Computed values

rhombohedral Mn$_{3}$CrGe$_{4}$ in R3, no. 146 (-1.2% axial strain in the [0001] direction) was studied in PET-OMat-S (machine-learned potential), where its volume equals 14 Å3/atom. Within r2SCAN, monoclinic TaHfN in Pm, no. 6 is found to have a volume of 14 Å3/atom.